Q: What does r2SCAN+U fit to orders give for mullite-type Bi2Fe4O9 (transition: Néel)?
A: The θ_CW (fit to energies of magnetic configurations) is -888 K.